First-principles data

In2AlN3 (#36)
functional: r²SCAN+rVV10
D_calc: 6.12 g/cc
E_compound − E_competing phases: 8 meV/atom
atomization energy per atom: 4.56 eV atom⁻¹

Ta7N9 (P321)
functional: r²SCAN
D_calc: 12.88 g/cc
atomization energy per atom: 7.43 eV atom⁻¹
density of states at the Fermi level: 0.18 per eV per atom

Y4Si9 (#1)
functional: r²SCAN+rVV10
D_calc: 3.88 g/cc
E_compound − E_competing phases: 69 meV/atom
atomization energy per atom: 5.22 eV atom⁻¹
density of states at the Fermi level: 0.26 per eV per atom

Ba5Pt2In (#140)
functional: r²SCAN
D_calc: 6.58 g/cc
E_compound − E_competing phases: 17 meV/atom
atomization energy per atom: 3.66 eV atom⁻¹
density of states at the Fermi level: 0.71 per eV per atom

CdAl2SiSb4 (I-42m)
functional: r²SCAN+rVV10
D_calc: 4.80 g/cc
E_compound − E_competing phases: 43 meV/atom
atomization energy per atom: 3.20 eV atom⁻¹

SrLaInSeS3 (#62)
functional: r²SCAN+rVV10
D_calc: 4.93 g/cc
E_compound − E_competing phases: 17 meV/atom
atomization energy per atom: 4.84 eV atom⁻¹

InPa2O6 (#164)
functional: r²SCAN+rVV10
D_calc: 8.87 g/cc
E_compound − E_competing phases: 101 meV/atom
atomization energy per atom: 7.00 eV atom⁻¹

CoRuTe4 (P21/c), no spin
functional: r²SCAN
D_calc: 8.59 g/cc
atomization energy per atom: 3.56 eV atom⁻¹
density of states at the Fermi level: 0.648 per eV per atom

KHf12B16Bi7 (Pm)
functional: r²SCAN+rVV10
D_calc: 10.88 g/cc
E_compound − E_competing phases: 54 meV/atom
atomization energy per atom: 6.32 eV atom⁻¹
density of states at the Fermi level: 0.22 per eV per atom

GaSnSbO6 (#30)
functional: r²SCAN
D_calc: 6.82 g/cc
E_compound − E_competing phases: 21 meV/atom
atomization energy per atom: 4.66 eV atom⁻¹

NbRuSi2 (Pnma)
functional: LDA
D_calc: 7.49 g/cc
E_compound − E_competing phases: 3 meV/atom
density of states at the Fermi level: 0.37 per eV per atom

ordered BaZr0.25Ti0.75O3 (#107)
functional: r²SCAN
D_calc: 6.06 g/cc
E_compound − E_competing phases: 7 meV/atom
atomization energy per atom: 6.55 eV atom⁻¹

LaAuO (P4/nmm)
functional: r²SCAN
D_calc: 9.42 g/cc
E_compound − E_competing phases: -14 meV/atom
atomization energy per atom: 5.80 eV atom⁻¹

Ga5B3P8 (#81)
functional: r²SCAN+rVV10
D_calc: 3.96 g/cc
atomization energy per atom: 4.28 eV atom⁻¹

K2Li6CeO6 (#148)
functional: r²SCAN
D_calc: 2.87 g/cc
E_compound − E_competing phases: 76 meV/atom
atomization energy per atom: 4.32 eV atom⁻¹

Hf3NbC4 (#194)
functional: r²SCAN
D_calc: 11.56 g/cc
E_compound − E_competing phases: 63 meV/atom
atomization energy per atom: 7.92 eV atom⁻¹
density of states at the Fermi level: 0.21 per eV per atom

B2 TiRe
functional: r²SCAN
D_calc: 13.00 g/cc
atomization energy per atom: 6.54 eV atom⁻¹
density of states at the Fermi level: 0.71 per eV per atom

KLi2NbSi4O12 (#5)
functional: r²SCAN
D_calc: 3.18 g/cc
atomization energy per atom: 6.05 eV atom⁻¹

Ba3Y2F12 (#127)
functional: r²SCAN
D_calc: 5.09 g/cc
E_compound − E_competing phases: 30 meV/atom
atomization energy per atom: 5.80 eV atom⁻¹

Sc16Ge11Te (#81)
functional: r²SCAN
D_calc: 4.79 g/cc
E_compound − E_competing phases: 32 meV/atom
atomization energy per atom: 4.84 eV atom⁻¹
density of states at the Fermi level: 0.61 per eV per atom

La2GeS (#141)
functional: r²SCAN
D_calc: 5.59 g/cc
E_compound − E_competing phases: -11 meV/atom
atomization energy per atom: 5.42 eV atom⁻¹
density of states at the Fermi level: 0.19 per eV per atom

CaPd2Zn4 (#136)
functional: r²SCAN
D_calc: 7.27 g/cc
E_compound − E_competing phases: 17 meV/atom
atomization energy per atom: 2.82 eV atom⁻¹
density of states at the Fermi level: 0.31 per eV per atom

2H delafossite copper aluminum dioxide
functional: r²SCAN
D_calc: 5.14 g/cc
E_compound − E_competing phases: -27 meV/atom
atomization energy per atom: 5.58 eV atom⁻¹
measured: CuAlO2 (delafossite, R-3m): density 5.06 g/cm³

pure-silica chabazite (silicon(IV) oxide) (#166)
functional: r²SCAN
D_calc: 1.51 g/cc
E_compound − E_competing phases: 21 meV/atom
atomization energy per atom: 6.45 eV atom⁻¹
measured: SiO2 (phase not stated): density 2.65 g/cm³ (crystalline), cohesive energy 445.8 kcal/mol (atomization energy per formula unit)

TlAgSe2 (Cmcm)
functional: r²SCAN
D_calc: 7.08 g/cc
E_compound − E_competing phases: 153 meV/atom
atomization energy per atom: 2.60 eV atom⁻¹
density of states at the Fermi level: 0.46 per eV per atom

Mo2Re2O13 (Cmc21)
functional: r²SCAN+U+rVV10
D_calc: 5.87 g/cc
E_compound − E_competing phases: 29 meV/atom

Zr9O2N4 (#165)
functional: r²SCAN
D_calc: 6.97 g/cc
E_compound − E_competing phases: 29 meV/atom
atomization energy per atom: 6.90 eV atom⁻¹
density of states at the Fermi level: 0.37 per eV per atom

RbZr2OTeSe (#123)
functional: r²SCAN+rVV10
D_calc: 5.42 g/cc
E_compound − E_competing phases: 120 meV/atom
atomization energy per atom: 5.32 eV atom⁻¹
density of states at the Fermi level: 0.34 per eV per atom

LiTa2Ru3 (#123)
functional: PBEsol
D_calc: 12.89 g/cc
E_compound − E_competing phases: 14 meV/atom
density of states at the Fermi level: 0.30 per eV per atom

Ba2AgO(PO4) (Pbcm)
functional: r²SCAN
D_calc: 5.28 g/cc
E_compound − E_competing phases: 56 meV/atom
atomization energy per atom: 5.31 eV atom⁻¹

Zr16PbC8BiTe6 (#38)
functional: r²SCAN
D_calc: 7.75 g/cc
E_compound − E_competing phases: 27 meV/atom
atomization energy per atom: 6.29 eV atom⁻¹
density of states at the Fermi level: 0.26 per eV per atom

Y16InSi11 (P-4)
functional: r²SCAN
D_calc: 4.44 g/cc
E_compound − E_competing phases: 30 meV/atom
atomization energy per atom: 5.06 eV atom⁻¹
density of states at the Fermi level: 0.29 per eV per atom